| Formula | Symmetry | Theory | Remark | E − E_hcp [meV/atom] |
|---|---|---|---|---|
| cubic krypton (Kr) | Im-3m | DFT-LDA | doubtful: it includes the strain energy of another functional's geometry | 0.53 |
| cubic xenon (Xe) | Fm-3m | r²SCAN+D3(BJ) | - | 0.02 |